DFT results

MnNi8Cu2 [C2/m]
functional: PET-OMat-S (machine-learned potential)
shear modulus (Hill average): 78.90 GPa
Young's modulus (Hill average): 205.0 GPa
Poisson's ratio (Hill average): 0.299
longitudinal speed of sound in a polycrystal: 5.571 km/s
transverse speed of sound in a polycrystal: 2.984 km/s
elastic Debye temperature: 444.8 K

Ba2CoKN [P4/mmm]
functional: GGA-PBEsol
remark: without LO-TO splitting
top optical phonon: 635 cm-1

GeSnPAs [I212121]
functional: GGA-PBEsol
energy of formation: 0.13 eV/atom

NiF2 [Pa-3], on the lattice of PdF2
functional: BEEF-vdW
calculated band gap: 1.18 eV
lab value: unstrained NiF2 (P42/mnm): band gap 9.0 eV

Pt4 S7 Se3 Zr1 [P3m1, #156], biaxially strained by +1.6% in the (0001) plane
functional: GFN1-xTB (tight binding)
calculated band gap: 0.16 eV

MgHg5Se6 [R32], on the lattice of MgPb5Se6
functional: GGA-PBEsol
density of states within about 0.4 eV of the Fermi level: 0.292 states/eV per atom

N4 Ru3 Zr1 [Cmmm, #65]
functional: optB86b-vdW
density of states within about 0.2 eV of the Fermi level: 0.967 states/eV per atom

Heusler MnCo2Sb [Fm-3m]
functional: optB86b-vdW+SOC
net moment: 1.47 μB/atom

Cl7 Fe1 Te1 [P1, #1]
functional: r²SCAN+D3(BJ)
longest distance from Cl to its first shell of neighbours: 2.332 Å

Al1 La1 Se2 [Cm, #8], P = 3 GPa
functional: MS2
onset of strong absorption (10 per μm): 1.395 eV
reflectance at 589 nm: 44.05 %
refractive index at 589 nm: 4.116
extinction coefficient at 589 nm: 1.803
refractive index at 193 nm: 1.953
extinction coefficient at 193 nm: 2.252

Zr4PbCdC2 [P-6m2], on the lattice of Zr4GeCdC2
functional: LDA (VWN)
density of states within about 0.2 eV of the Fermi level: 0.537 states/eV per atom

V2GaC MAX phase
functional: r²SCAN+SOC
density of states within about 0.2 eV of the Fermi level: 0.567 states/eV per atom

Al2 As2 O1 Rb2 [C2/m, #12]
functional: GGA-PBEsol
energy of formation: -1.14 eV/atom

BiMnF6 [R-3], on the lattice of BiRuF6
functional: r²SCAN
net moment: 0.50 μB/atom

Ag1 K5 O2 Se1 [P4/mmm, #123], +1% [001] uniaxial strain
functional: HISS
calculated band gap: 3.29 eV

B1 Co6 Ta2 [Fm-3m, #225], treated as non-magnetic
functional: r²SCAN
density of states within about 0.2 eV of the Fermi level: 0.761 states/eV per atom

Al2 Ir1 Ni3 Ru6 [P3m1, #156]
functional: GGA-PBEsol
density: 11.03 g/cm³
mean distance to the nearest neighbour: 2.455 Å
lattice constant a: 4.174 Å
lattice constant c: 10.27 Å
mean distance from the Ru site to its first shell of neighbours: 2.723 Å

YScCTe [P63mc]
functional: HSE
volume: 20.2 Å³/atom

chalcopyrite AgAlSe2 [I-42d, #122], under uniaxial strain of +1% in the [001] direction, other dimensions fixed
functional: HSE
calculated smallest direct gap: 2.296 eV
median energy of the optical transitions: 6.569 eV
energy relative to the unstrained cell: 0.471 meV/atom
uniaxial stress, positive in tension: 0.677 GPa
lab value: unstrained AgAlSe2 (chalcopyrite, I-42d): band gap 2.55 eV

In1 Mn3 Pt4 [I4/mmm, #139]
functional: MACE-MPA-0 (machine-learned potential)
remark: not the ground state
volume: 15.7 Å³/atom

As1 Bi1 S1 [Pnma, #62]
functional: GGA-PBEsol
energy of formation: -0.17 eV/atom

Au1 Na1 O2 [Cmcm, #63]
functional: MACE-MPA-0 (machine-learned potential)
volume: 15.9 Å³/atom

Ba1 Ga4 O8 Sr1 [P1, #1]
functional: GGA-PBEsol
mean electron mass: 0.35 m_e

Ba1 Cd1 Ga2 Zn1 [Imm2, #44], with the lattice vectors of BaZnInGa2
functional: r²SCAN+SOC
density of states within about 0.2 eV of the Fermi level: 0.392 states/eV per atom